Computed values

According to PBEsol, a neutral Li-on-Co antisite in Na2LiCoH6 in P-3m1 (60-atom cell) has a net spin moment of the cell of 2 μB and a largest spin moment on one atom of 0.268 μB.
At the r²SCAN level, an antimony substitutional on tin (site 1 of 4) in Sn₉Y₂Sr in P4/mmm, No. 123 (1 out of 18) (remark: doubtful: the k-mesh, or the interpolation on it, may be too coarse) shows a lattice constant a of 4.774 Å and a lattice constant c of 14.10 Å.
At the SOGGA level, a phosphorus substitutional on nitrogen (next to 6 Ta) in ordered TaW₀.₅Mo₀.₅N₂ in P3m1, No. 156 (1 out of 16) (remark: doubtful: it includes the strain energy of another functional's geometry) shows a substitution energy of 3.39 eV.
At the vdW-DF-C09 level, the (001) Zn₂CuP₂O₈ surface in P1̄, No. 2 (12.3 Å thin film) shows a net moment of 0.08 μB/atom.
According to r²SCAN+D3(BJ)-ATM, the (001) surface of LiBeN in P21/c (7.1 Å film) has an electron affinity of 3.31 eV.
At the HSE06 level, the (100) surface of MgCdS2 in P-4m2 (18.3 Å film) shows a surface energy of 0.50 J/m2.
At the HSEsol level, In₂Au₂Co in P3m1, No. 156 shows a density of states within about 0.4 eV of the Fermi level of 0.234 states/eV per atom, a spin polarisation near the Fermi level of -21.78 % and a largest spin moment on one atom of 2.025 μB.
According to SevenNet-l3i5 (machine-learned potential), KCN₅O₂ in Cc, No. 9 has a volume of 15.0 Å³/atom.